We ran DFT-PBEsol on tetragonal MoHfN in P4/nmm and found that its basal-plane ρλ is 11.65 10⁻¹⁶ Ω m², its bulk resistivity × MFP, c direction is 12.21 10⁻¹⁶ Ω m², its Poisson's ratio ν$_H$ in the Hill approximation is 0.264, its isotropic aggregate V$_P$ is 6.203 km s⁻¹, its polycrystalline transverse sound velocity is 3.514 km s⁻¹ and its Debye temperature Θ$_D$ from the average sound velocity is 496.0 K.

We ran DFT-PBEsol on Mg3RhAg2 in P4/mmm and found that its basal-plane ρλ is 12.63 10⁻¹⁶ Ω m², its bulk resistivity × MFP, c direction is 12.21 10⁻¹⁶ Ω m², its Poisson's ratio ν$_H$ in the Hill approximation is 0.294, its isotropic aggregate V$_P$ is 4.596 km s⁻¹, its polycrystalline transverse sound velocity is 2.482 km s⁻¹ and its Debye temperature Θ$_D$ from the average sound velocity is 322.9 K.